Simulation summary

2H-AlN, S_N–Zr_Al, q = +1, S = 1/2, approximate Cs symmetry / PBEsol on HSE06 geometries / sum of Al atomic spin populations 0.21 electrons / sum of N atomic spin populations 0.21 electrons / sum of S atomic spin populations 0.07 electrons / sum of Zr atomic spin populations 0.51 electrons
α-Al2O3 [R-3c], La on Al's site next to La on Al's site, charge -1, spin 1/2, about C1 symmetry / r2SCAN on HSE06 geometries / sum of Al atomic spin populations 0.08 electrons / sum of La atomic spin populations 0.58 electrons / sum of O atomic spin populations 0.34 electrons
HfZrO4 [Pc], Al on Hf's site next to N on O's site, polar orthorhombic phase, Hf and Zr in alternate (001) planes, charge -1, spin 1/2, on the O site with 2 Hf and 1 Zr at a mean 2.11 Å, about C1 symmetry / DFT-HSE06 (remark: this charge is never the stable one) / sum of Al atomic spin populations 0.00 electrons / sum of Hf atomic spin populations 0.00 electrons / sum of N atomic spin populations 0.87 electrons / sum of O atomic spin populations 0.15 electrons / sum of Zr atomic spin populations -0.01 electrons